Computed values

An Er_Al center in luzonite Ga0.75Al0.25As in #215 (an ordered alloy) was studied in HSE06 hybrid DFT, where its d_min(Er–As), q = 0 equals 2.71 Å and its Er displacement from the ideal lattice site, charge state 0 equals 0.03 Å.